DFT results

Within N12, PdIn3Zn4 (P4/mmm) is found to have a mean atomic volume of 18.5 Å^3/atom. La2BiSb (P4/mmm) was studied in DFT-LDA, where its density of states within about 0.2 eV of the Fermi energy equals 0.139 states/eV per atom.